Simulation summary

formula; symmetry; system; method; result
MgSi₀.₇₅Ge₀.₂₅As₂; I4̄2d; random mixed crystal; r²SCAN; "average Ge–As nearest-neighbor distance 2.43 Å; average Si–As nearest-neighbor distance 2.36 Å"
Fe₀.₅Co₀.₅B; Pnma; random mixed crystal; r²SCAN; "average Co–B nearest-neighbor distance 2.12 Å; average Fe–B nearest-neighbor distance 2.14 Å"
Y₀.₅Sc₀.₅S; Fm3̄m; random mixed crystal; r²SCAN; "average Sc–S nearest-neighbor distance 2.65 Å; average Y–S nearest-neighbor distance 2.73 Å"
Mg0.754Zn0.246O; Fm-3m; random alloy; r²SCAN; "average Mg–O nearest-neighbor distance 2.10 Å; average Zn–O nearest-neighbor distance 2.13 Å"
CuBSe₀.₂₁₉S₁.₇₈₁; I4̄2d; random mixed crystal; r²SCAN; "average B–S nearest-neighbor distance 1.95 Å; average B–Se nearest-neighbor distance 2.07 Å"
La₂NiPt₀.₅Ti₀.₅O₆; P2₁/c; random mixed crystal; r²SCAN+U; "average Pt–O nearest-neighbor distance 2.02 Å; average Ti–O nearest-neighbor distance 1.97 Å"
Ti₂Al₀.₂₅In₀.₇₅C; P6₃/mmc; random mixed crystal; r²SCAN; "average Ti–Al nearest-neighbor distance 2.97 Å; average Ti–In nearest-neighbor distance 3.00 Å; mean separation between nearest-neighbor aluminum atoms 3.04 Å; average Al–In nearest-neighbor distance 3.10 Å; mean separation between nearest-neighbor indium atoms 3.13 Å"
Cu0.35Ag0.65InTe2; I-42d; random alloy; r²SCAN+rVV10; "average Cu–Te nearest-neighbor distance 2.58 Å; average Ag–Te nearest-neighbor distance 2.77 Å"
Co2Mn0.5Ta0.5Al; Fm-3m; random alloy; r²SCAN; "average Co–Mn nearest-neighbor distance 2.51 Å; average Co–Ta nearest-neighbor distance 2.52 Å"
Zr0.938Cr0.062O2; P21/c; random alloy; r²SCAN; "average Zr–O nearest-neighbor distance 2.16 Å; average Cr–O nearest-neighbor distance 2.12 Å"
W0.95Zr0.05S2; R3m; random alloy; r²SCAN+rVV10; "average W–S nearest-neighbor distance 2.41 Å; average Zr–S nearest-neighbor distance 2.52 Å"
Hf₀.₇₅Nb₀.₂₅B₂; P6/mmm; random mixed crystal; r²SCAN; "average Nb–B nearest-neighbor distance 2.49 Å; average Hf–B nearest-neighbor distance 2.49 Å"
Ru0.75Ag0.25; P63/mmc; random alloy; r²SCAN; "mean separation between nearest-neighbor ruthenium atoms 2.70 Å; average Ru–Ag nearest-neighbor distance 2.78 Å; mean separation between nearest-neighbor silver atoms 2.73 Å"
Cr₀.₂₅Ti₀.₇₅Rh₃; Pm3̄m; random mixed crystal; r²SCAN; "average Ti–Rh nearest-neighbor distance 2.70 Å; average Cr–Rh nearest-neighbor distance 2.68 Å"
Gd0.333Y2.667GaO6; Cmc21; random alloy; r²SCAN; "average Gd–O nearest-neighbor distance 2.38 Å; average Y–O nearest-neighbor distance 2.35 Å"
Cu₂Ti₀.₂₅La₀.₇₅In; Fm3̄m; random mixed crystal; r²SCAN; "average Cu–Ti nearest-neighbor distance 2.61 Å; average Cu–La nearest-neighbor distance 3.04 Å"
Ge0.938Fe0.062Se2; I-42d; random alloy; r²SCAN+rVV10; "average Ge–Se nearest-neighbor distance 2.37 Å; average Fe–Se nearest-neighbor distance 2.34 Å"
As₁.₅₃₃Bi₀.₄₆₇Te₃; R3̄m; random mixed crystal; r²SCAN+rVV10; "average Bi–Te nearest-neighbor distance 3.13 Å; average As–Te nearest-neighbor distance 2.96 Å"
RuAl0.233Ga0.767; Pm-3m; random alloy; r²SCAN; "average Ru–Al nearest-neighbor distance 2.60 Å; average Ru–Ga nearest-neighbor distance 2.59 Å"
PbSe₀.₃₇₁Te₀.₆₂₉; Fm3̄m; random mixed crystal; r²SCAN+rVV10; "average Pb–Te nearest-neighbor distance 3.22 Å; average Pb–Se nearest-neighbor distance 3.11 Å"
Ni3Si0.75Ga0.25; Pm-3m; random alloy; r²SCAN; "average Ni–Si nearest-neighbor distance 2.45 Å; average Ni–Ga nearest-neighbor distance 2.49 Å"
Mg0.75Zn0.25SiP2; I-42d; random alloy; r²SCAN; "average Mg–P nearest-neighbor distance 2.52 Å; average Zn–P nearest-neighbor distance 2.41 Å"
Zr₃Si₀.₇₅As₀.₂₅; P4₂/n; random mixed crystal; r²SCAN; "average Zr–Si nearest-neighbor distance 2.82 Å; average Zr–As nearest-neighbor distance 2.84 Å"
CdSn0.5Si0.5As2; I-42d; random alloy; r²SCAN+rVV10; "average Sn–As nearest-neighbor distance 2.60 Å; average Si–As nearest-neighbor distance 2.38 Å"